Computed values

Calculations on tetragonal K$_{2}$CrH$_{5}$ in #123 with r²SCAN+SOC (remark: not the ground state) yield a max. atomic spin moment m$_{s}$ of 2.983 Bohr magnetons and a largest absolute orbital contribution to an atom's magnetic moment of 0.012 Bohr magnetons. Calculations on monoclinic ScGaAl$_{2}$N$_{4}$ in #8 with vdW-DF-C09 yield a hole effective mass (harmonic mean over directions) of 2.181 m₀. Calculations on tetragonal Y$_{3}$Au$_{2}$In in #123 ((100) in-plane biaxial strain of +1%) with PET-OMat-S (machine-learned potential) yield a lowest Γ-point phonon frequency excluding acoustic modes (imaginary reported as negative) of 42.57 cm⁻¹. With PET-OMat-S (machine-learned potential), we obtain for tetragonal ScAsSe in #139 a bulk elastic modulus of 78 GPa.